Computed values

BaHf2O6Sr (space group R3), under 10 GPa / SCAN+rVV10 / volume 14.0 Å³ per atom
Mg2NaP2Rb (space group P4mm) / DFT-PBEsol / formation energy -0.60 eV per atom
Br5ClCs2Zr (space group Cm) / WC (remark: doubtful: it includes the strain energy of another functional's geometry) / formation energy -1.85 eV per atom
ordered Ca0.25Sr0.75S (space group P4/mmm), (100)-plane biaxial strain: +3% / DFT-HSE06 / calculated smallest direct gap 3.410 eV